Simulation summary

PBEsol predicts that Al<sub>5</sub>Ge<sub>3</sub> (P1) has an atomic volume of 20 Å³ per atom.

PET-MAD-S 1.6 (machine-learned potential) predicts that AlBP<sub>2</sub> (P-4m2) (-1.5% uniaxial strain along [110]) has an atomic volume of 16 Å³ per atom.